Within r2SCAN+rVV10, a shorted capacitor of tetragonal (P4mm) KNbO3 (001) between SrO-ended SrMoO3(001) electrodes (17 cation planes thick, ending in NbO2, cubic perovskite SrMoO3 strained to fit the film, abrupt single-domain model, planes counted from the interface that the polarization points away from) (remark: not checked against measurements) is found to have a mean net Bader charge on the cations of cation layer 13 of 2.82 e, a mean net Bader charge on the cations of cation layer 14 of 0.83 e, a mean net Bader charge on the cations of cation layer 15 of 2.83 e, a mean net Bader charge on the cations of cation layer 16 of 0.83 e and a mean net Bader charge on the cations of cation layer 17 of 2.76 e. the vapor-phase conversion of Ga(C2H5)3 and Si2H6 into GaH(C2H5)2 and CH3CH2SiH2SiH3 by exchange of ligands was studied in PW6B95-D3(BJ)//ωB97X-D3(BJ) (remark: not checked against measurements), where its 298 K activation enthalpy for the singlet channel measured from the separated-reactant asymptote equals 89.1 kJ mol⁻¹. Within ωB97X-D3(BJ), gaseous NbCl5(OH2) (name: aquapentachloroniobium) is found to have a maximum Cl–Nb–O valence angle of 178 °. Within CCSD(T)//ωB97X-D3(BJ), the IrHCl + H channel of gas-phase IrH2Cl dissociation (remark: not checked against measurements) is found to have a D_0 of 3.16 eV. fluorine adatom on oxygen-precovered ruthenium (0001) (7.9 × 10¹⁴ O atoms/cm²) (slab area 1.02 × 10⁻¹⁴ cm² per cell) was studied in rev-vdW-DF2, where its shortest adsorbate-to-substrate F–Ru bond distance equals 1.93 Å. breakdown of Ir(CO)3 already adsorbed on iridium (211) into Ir(CO)2* and CO* was studied in RPBE//rev-vdW-DF2, where its barrier height from the adsorbed reactant to the transition state equals 0.04 eV. the reaction Cu(dmap)2* → Cu(CH3N(CH3)CH2C(CH3)O)(dmap)* + H* on Al-terminated θ-CuAl2(001) precovered with 21.9 Cu per nm² (1.83 nm² cell, dmap: 1-dimethylamino-2-propoxide) was studied in rev-vdW-DF2 (remark: this method missed its lab check on clean surfaces' barriers; the surface itself rearranges; a bond is so stretched that an adsorbate may be little more than its pieces; the layer has a lower arrangement that the search missed; the barrier may be far too high, as the path may not begin at the reactant's lowest pose; the layer rearranges into a lower form than its reference; the layer is metastable), where its barrier height from the adsorbed reactant to the transition state equals 1.34 eV. the reaction NH3* + O* → NH2* + OH* on Ru/Si-terminated CsCl-type RuSi(110) was studied in harmonic transition-state theory on RPBE//rev-vdW-DF2, where its base-10 logarithm of the per-site forward rate constant in s⁻¹ at 200 °C and unit coverages equals 4.8, its base-10 logarithm of the per-site forward rate constant in s⁻¹ at 300 °C and unit coverages equals 6.0, its base-10 logarithm of the per-site forward rate constant in s⁻¹ at 400 °C and unit coverages equals 6.9 and its log10 kb (s⁻¹ per site, unit coverages) at 300 °C equals 8.5. Within transition-state theory on ωB97M(2)//PBE0-D3(BJ), the gas-phase reaction TeHMe → Te + CH4 (remark: not checked against measurements; the products need a change of spin) is found to have a log10 k_uni (s⁻¹) in the high-pressure limit at 200 °C of -5.7, a log10 k_uni (s⁻¹) in the high-pressure limit at 300 °C of -2.3 and a log10 k_uni (s⁻¹) in the high-pressure limit at 400 °C of 0.0. An Ir substitutional on C in zinc-blende silicon carbide (net charge +1 e) was studied in HSE06 (partly with r2SCAN force constants) + T-matrix (remark: not checked against measurements; the defect's scattering is probably a little low; a weak resonance can come from the cell's size; from a small supercell, whose images affect the defect strongly), where its resonance frequency for phonon scattering equals 2.7 THz. wz-Al0.67Sc0.33N:Ca,Ti with 2.08% Ca and 2.08% Ti as percentages of all cation sites (relaxed lattice parameters and positions (zero stress), one Al30Sc16TiCaN48 SQS, no configurational averaging) was studied in GGA-PBEsol (remark: the same calculation in r2SCAN+rVV10 missed its lab check), where its thickness-extensional coupling factor squared, k_t² equals 26.1 %. The In vacancy complexed with a N substitutional on O in monoclinic IGZO (space group P2/m, no. 10) (Ga and Zn ordered in rows, charge +2, on the In site with 6 O at 2.15 to 2.21 Å and the O site with 1 Ga at 1.94 Å and 3 In at 2.21 to 2.23 Å, atom: N with 2 O at 1.27 to 1.28 Å, part of the defect) was studied in r²SCAN, where its QTAIM atomic charge of N in the ground state equals 0.61 e. Within r2SCAN+rVV10, Ba-substituted m-phase ZrO2 (P21/c) with a Ba cation fraction of 9.38% and a compensating O-vacancy fraction of 4.69% (relaxed lattice parameters and positions (zero stress), one Zr29Ba3O61 SQS, no configurational averaging) (remark: not checked against measurements) is found to have a mean electronic dielectric constant of 4.78. The reaction [C2H5O]* + MoO2Cl2 → Cl* + [C2H5O]MoO2Cl at a full inhibitor layer of ethanol (bound by EtOH + OH* → C2H5O* + H2O; 4.1 per nm²), less one molecule per cell, on amorphous TiO2 surface bearing 4.1 OH groups per nm² (1.46 nm² of surface per supercell) was studied in rev-vdW-DF2//r2SCAN+rVV10 (remark: not checked against measurements; one patch of a glass that a learned potential made), where its overall energy change of reaction from isolated reactants to isolated products equals 0.02 eV. the gas-phase electron-impact dissociative ionization e + BF2I → BFI⁺ + F + 2e was studied in B2GP-PLYP-D3(BJ)//ωB97X-D3(BJ) (remark: not checked against measurements), where its 0 K thermochemical limit for the reaction equals 14.41 eV. Within HSE06, Pt at the Pd site of monolayer PdSe2 in the pentagonal phase (free-standing) (remark: a hybrid suits the metal reservoir poorly; a lower bound, as the guest's own compounds aren't counted; not checked against measurements) is found to have a formation energy of the neutral defect under Se-rich conditions, with μ_Pt referenced to fcc Pt of -1.36 eV and a formation energy of the neutral defect under Pd-rich conditions, with μ_Pt referenced to fcc Pt of -0.05 eV.